Formula; Symmetry; Method; Mean longitudinal optical phonon energy ħω_LO [meV]
rhombohedral TiNb3O6; R-3; r2SCAN meta-GGA; 66